With PBEsol, we obtain for tetragonal Fe8Sn(101) (I4/mmm) (12.9 Å film) a net magnetization of 2.06 μ_B/atom.

Calculations on a sheet of V2Sn2S3Se5 (Cm) (1 layer) with rVV10 yield a net magnetization of 0.13 μ_B/atom.

Calculations on the (11-20) surface of CoPt2Ni (R-3m) (4.0 Å film) with HISS yield a net magnetization of 1.08 μ_B/atom.

With PBEsol, we obtain for the (100) surface of PrSF (P4/nmm) (5.8 Å film) a net magnetization of 0.67 μ_B/atom.

With PBEsol, we obtain for tetragonal Cl4FeLi(100) (I-4) (8.4 Å film) a net magnetization of 0.83 μ_B/atom.

Calculations on cubic MnMoV2(110) (Fm-3m) (6.2 Å film) with PBEsol yield a net magnetization of 0.17 μ_B/atom.

With LDA, we obtain for orthorhombic La3Mn2N5(100) (Immm) (3.6 Å film) (remark: not the ground state) a net magnetization of 0.78 μ_B/atom.

Calculations on cubic CoGeRuTi(110) (F-43m) (4.2 Å film) with r²SCAN yield a net magnetization of 0.11 μ_B/atom.

Calculations on the (100) surface of UCoP2 (P4/nmm) (7.3 Å film) with PBEsol+SOC (remark: doubtful) yield a net magnetization of 0.14 μ_B/atom.

Calculations on DyAl (Pm-3m) with PBEsol+SOC yield a net magnetization of 2.31 μ_B/atom.

Calculations on tetragonal Al5CoRh4 (P4/mmm) with PBEsol yield a net magnetization of 0.03 μ_B/atom.

With r²SCAN, we obtain for VFe2Ni3 (P4/mmm) a net magnetization of 1.18 μ_B/atom.

With HISS, we obtain for a 2D sheet of trigonal I6Mg2Mn (P-31m) (1 layer) a net magnetization of 0.56 μ_B/atom.

With r2SCAN+rVV10, we obtain for the (010) surface of NaMn3O6 (C2/m) (12.6 Å film) a net magnetization of 0.93 μ_B/atom.

Calculations on tetragonal Cr3MoRh4 (I4/mmm) with r²SCAN (remark: not the ground state; doubtful) yield a net magnetization of 0.77 μ_B/atom.

Calculations on monoclinic CrI3Rb(100) (C2/m) (20.4 Å film) with HSE06 yield a net magnetization of 0.80 μ_B/atom.

Calculations on tetragonal CrKNa2O4 (I-42m) with HISS yield a net magnetization of 0.12 μ_B/atom.

Calculations on tetragonal BeMnSe2 (P-4m2) with HSE03 yield a net magnetization of 1.25 μ_B/atom.

With HSE06, we obtain for Gd2CoAl4Ge2 (I4/mmm) a net magnetization of 1.57 μ_B/atom.

With optB86b-vdW, we obtain for tetragonal CoHfSi2Zr (I-4m2) a net magnetization of 0.20 μ_B/atom.

With TASK, we obtain for monoclinic FeO6Sr2Ta (P2_1/c) (remark: not the ground state) a net magnetization of 0.50 μ_B/atom.

With vdW-DF2, we obtain for Heusler Co2SiTi(110) (8.0 Å film) a net magnetization of 0.17 μ_B/atom.

Calculations on tetragonal Ga4Mn2Y(101) (I4/mmm) (4.0 Å film) with r2SCAN+rVV10 yield a net magnetization of 1.14 μ_B/atom.

With PBEsol+SOC, we obtain for tetragonal N2TeU2(101) (I4/mmm) (7.3 Å film) a net magnetization of 0.67 μ_B/atom.

With PBEsol, we obtain for trigonal O6Ta2V(11-20) (P-31m) (10.3 Å film) a net magnetization of 0.33 μ_B/atom.

With r²SCAN, we obtain for a thin film exposing the (110) face of ordered MgZr0.5Ti0.5 (about 8 Å thick, with Ag for the outermost Mg) a net magnetization of 0.27 μ_B/atom.

With PBEsol, we obtain for hexagonal CoRu3(10-10) (P6_3/mmc) (9.1 Å film) a net magnetization of 0.20 μ_B/atom.

Calculations on the (010) surface of IrCo (Pnma) (8.4 Å film) with HSE06 yield a net magnetization of 1.43 μ_B/atom.

With r²SCAN, we obtain for hexagonal CuGaMn(11-20) (P-6m2) (8.1 Å film) a net magnetization of 1.22 μ_B/atom.

With PBEsol, we obtain for the (100) surface of Rh8Co (I4/mmm) (8.0 Å film) (remark: not the ground state; doubtful) a net magnetization of 0.25 μ_B/atom.

Calculations on orthorhombic FeNi4Pt3 (Immm) with HSE06 yield a net magnetization of 1.02 μ_B/atom.

With HSE06, we obtain for EuCa6 (R-3) a net magnetization of 1.16 μ_B/atom.